Simulation summary

orthorhombic ZrIBr2 [Amm2, No. 38], neutral vacancy on the Br sublattice (site 1 of 3), 32-atom supercell, elemental reference states / vdW-DF2 (remark: doubtful: it includes the strain energy of another functional's geometry) / defect formation enthalpy ΔHf 3.56 eV
orthorhombic titanium vanadium carbide (TiV2C2) [Immm, No. 71], (010)-oriented surface, t_film = 8.0 Å / r2SCAN / E_vac − EF 4.05 eV
orthorhombic BiSbTe [Pnma, No. 62], Sn incorporated on the Sb sublattice, 1 out of 8 / optPBE-vdW / substitution energy E_sub 0.33 eV
trigonal Cs3ClBr2 (10-10) surface [P-3m1, No. 164], t_film = 13.0 Å / PBEsol+D3(BJ) / VBM depth below vacuum 4.55 eV
tetragonal intermetallic Zr2Ag3 (110) surface [I4/mmm, No. 139], t_film = 4.7 Å / EAM (force field) / E_surf 1.20 J/m²
monoclinic BaSF [C2/m, No. 12], Cs incorporated on the Ba sublattice, 1 out of 8 / HSE06 / substitution energy E_sub 3.85 eV
B20 CoSi [P213, No. 198], Au incorporated on the Si sublattice, 1 out of 16 / r2SCAN+rVV10 (remark: doubtful: the moment doesn't fit the electron count, so bands are partly filled on this k-mesh) / net spin magnetisation per cell 4.014 Bohr magnetons / largest on-site spin moment 0.549 Bohr magnetons
monoclinic Rb2WF4Cl2 [C2/m, No. 12] / PBEsol / lowest zone-center optical phonon frequency (negative if imaginary) 31.28 cm⁻¹
hexagonal magnesium yttrium platinum silicide (Mg3Y3PtSi2) [P-62m, No. 189], neutral antisite Pt on the Mg sublattice, simulation box of 27 atoms / r2SCAN / DOS within ~0.4 eV of EF 0.400 states/eV per atom
tetragonal manganese bismuth oxide (MnBiO4) [I41/amd, No. 141], (110)-oriented surface, t_film = 10.2 Å / PBEsol / E_vac − EF 5.57 eV
rhombohedral ordered PbS0.125Se0.375Te0.5 [R-3m, No. 166], Bi incorporated on the Te sublattice (site 1 of 2), 1 out of 8 / HSE06 / calculated width of the largest electronic gap close to EF 0.712 eV / calculated HOMO-LUMO energy gap ΔEHL 0.000 eV
monoclinic ordered Ga0.5Al0.5Sb0.5P0.5 [Pm, No. 6] / PBEsol / E_f -0.23 eV per atom